Computed values

DD-r2SCANH gives I2SeSr2 (P-3m1) (on the lattice of Sr2TeI2) a calculated band gap E_g of 4.92 eV.

r2SCAN gives Ag7Cu3 (C2/m) (at 8 GPa) a maximum distance from Ag to its first-shell neighbors of 2.946 Å and a volumetric change of -5.770 %.